First-principles data

With B2GP-PLYP-D3(BJ)//ωB97X-D3(BJ), we obtain for electron-impact ion-pair formation from gas-phase CF3OCHF2 giving CF3OCHF⁺ and F⁻ (parent molecule: difluoromethyl trifluoromethyl ether) (remark: not checked against measurements) a thermochemical threshold energy at 0 K of 9.69 eV.
With CCSD(T)//ωB97X-D3(BJ), we obtain for dissociative electron capture by gaseous IrO2Br2 to give IrO2Br + Br⁻ (remark: not checked against measurements; some of this molecule's thresholds have a large triples correction) a thermochemical threshold energy at 0 K of -2.56 eV.
Calculations on the gas-phase dissociative ionization e⁻ + AlMe2Cl → AlMeCl⁺ + CH3 + 2 e⁻ with ωB97M-V//ωB97X-D3(BJ) (remark: not checked against measurements) yield a thermochemical threshold energy at 0 K of 10.45 eV.
Calculations on the gas-phase dissociative electron attachment e⁻ + AsH2(OiPr) → AsH(OiPr)⁻ + H with r2SCAN-D4//ωB97X-D3(BJ) (remark: not checked against measurements) yield a thermochemical threshold energy at 0 K of 1.87 eV.
Calculations on e + VO2(OH) → O + VO(OH)+ + 2e (dissociative ionization, gas phase) with PBE0-D3(BJ)//ωB97X-D3(BJ) (remark: not checked against measurements) yield a thermochemical threshold energy at 0 K of 13.47 eV.
With CCSD(T)//ωB97X-D3(BJ), we obtain for dissociative electron capture by gaseous SiFBr2 to give SiBr2 + F⁻ (remark: not checked against measurements) a thermochemical threshold energy at 0 K of 1.29 eV.
With B2GP-PLYP-D3(BJ)//ωB97X-D3(BJ), we obtain for the gas-phase dissociative ionization e⁻ + MoH(CO)3 → Mo(CO)3⁺ + H + 2 e⁻ (remark: not checked against measurements) a thermochemical threshold energy at 0 K of 9.76 eV.
Calculations on the gas-phase dissociative ionization e⁻ + SiMeEt → SiEt + CH3⁺ + 2 e⁻ with B2GP-PLYP-D3(BJ)//ωB97X-D3(BJ) (remark: not checked against measurements) yield a thermochemical threshold energy at 0 K of 12.85 eV.
Calculations on dissociative electron ionisation of an isolated C2F5Br molecule giving neutral C2F5, Br⁺ and 2 outgoing electrons (parent molecule: bromopentafluoroethane) with PBE0-D3(BJ)//ωB97X-D3(BJ) yield a thermochemical threshold energy at 0 K of 14.57 eV.
Calculations on the gas-phase dissociative ionization e⁻ + MeNHNH2 → NHMe⁺ (rearranged) + NH2 + 2 e⁻ (parent molecule: methylhydrazine) with r2SCAN-D4//ωB97X-D3(BJ) yield a thermochemical threshold energy at 0 K of 8.56 eV.
Calculations on dissociative attachment (e + TeCl → Te⁻ + Cl, gas phase) with CCSD(T)//ωB97X-D3(BJ) (remark: not checked against measurements) yield a thermochemical threshold energy at 0 K of 0.69 eV.
With r2SCAN-D4//ωB97X-D3(BJ), we obtain for electron attachment to an isolated LaH2(NH2) molecule with dissociation into neutral LaH2 and the NH2⁻ anion (remark: not checked against measurements) a thermochemical threshold energy at 0 K of 3.44 eV.
With B2GP-PLYP-D3(BJ)//ωB97X-D3(BJ), we obtain for the gas-phase dissociative ionization e⁻ + GaHMe → GaH + CH3⁺ + 2 e⁻ (remark: not checked against measurements) a thermochemical threshold energy at 0 K of 11.23 eV.
With r2SCAN-D4//ωB97X-D3(BJ), we obtain for the gas-phase ion-pair formation e⁻ + HfCl4(OMe2) → HfCl4⁻ + Me2O⁺ + e⁻ (remark: not checked against measurements) a thermochemical threshold energy at 0 K of 9.05 eV.
Calculations on the gas-phase dissociative electron attachment e⁻ + SnMeBr2 → SnBr2⁻ + CH3 with PBE0-D3(BJ)//ωB97X-D3(BJ) (remark: not checked against measurements) yield a thermochemical threshold energy at 0 K of -0.70 eV.
With B2GP-PLYP-D3(BJ)//ωB97X-D3(BJ), we obtain for the gas-phase ion-pair formation e⁻ + Sn(tBu)(NMe2) → Sn(NMe2)⁻ + tBu⁺ + e⁻ (remark: not checked against measurements) a thermochemical threshold energy at 0 K of 8.06 eV.
Calculations on the gas-phase ion-pair formation e⁻ + AlMe(CF3) → AlMe⁺ + CF3⁻ + e⁻ with ωB97M-V//ωB97X-D3(BJ) (remark: not checked against measurements) yield a thermochemical threshold energy at 0 K of 7.70 eV.
Calculations on dissociative electron capture by gaseous SiCl2(CO) to give SiCl(CO) + Cl⁻ with B2GP-PLYP-D3(BJ)//ωB97X-D3(BJ) (remark: not checked against measurements) yield a thermochemical threshold energy at 0 K of 0.27 eV.
Calculations on the gas-phase ion-pair formation e⁻ + MoEtCl → MoEt⁺ (rearranged) + Cl⁻ + e⁻ with B2GP-PLYP-D3(BJ)//ωB97X-D3(BJ) (remark: not checked against measurements) yield a thermochemical threshold energy at 0 K of 7.53 eV.
Calculations on the gas-phase dissociative ionization e⁻ + SnH3(SiMe3) → SnH3⁺ + SiMe3 + 2 e⁻ with r2SCAN-D4//ωB97X-D3(BJ) (remark: not checked against measurements) yield a thermochemical threshold energy at 0 K of 10.49 eV.
With PBE0-D3(BJ)//ωB97X-D3(BJ), we obtain for dissociative electron ionisation of an isolated AuBr2 molecule giving neutral AuBr, Br⁺ and 2 outgoing electrons (remark: not checked against measurements) a thermochemical threshold energy at 0 K of 14.09 eV.
Calculations on NH2⁻ formation from gaseous MoCl2(NH2) by electron-induced ion-pair dissociation, leaving MoCl2⁺ with PBE0-D3(BJ)//ωB97X-D3(BJ) (remark: not checked against measurements) yield a thermochemical threshold energy at 0 K of 11.70 eV.
With PBE0-D3(BJ)//ωB97X-D3(BJ), we obtain for the gas-phase ion-pair formation e⁻ + TaCl4(OtBu) → TaCl4⁻ + OtBu⁺ (rearranged) + e⁻ (remark: not checked against measurements; a ground state's spin is unsure) a thermochemical threshold energy at 0 K of 8.29 eV.
With ωB97M-V//ωB97X-D3(BJ), we obtain for the gas-phase dissociative electron attachment e⁻ + LaHEt2 → LaHEt⁻ (rearranged) + C2H5 (remark: not checked against measurements) a thermochemical threshold energy at 0 K of 2.10 eV.